Simulation summary

Crystal; Case; Theory; Remark; Oxygen-17 quadrupolar coupling C_Q [MHz]
low-density a-InGaZnO4 (ρ = 4.75 g/cm³); "O atom (bonded to 2 In, 1 Ga and 1 Zn; 2.41 Å from the defect) at an O vacancy (charge 0; the missing O was bonded to 2 In, 1 Ga and 1 Zn; nearest metals Ga at 2.0 Å, Zn at 2.5 Å, In at 2.6 Å, In at 2.9 Å and Zn at 3.3 Å)"; LAK on r2SCAN geometries; "such values missed their lab check; a learned potential made the glass"; -3.06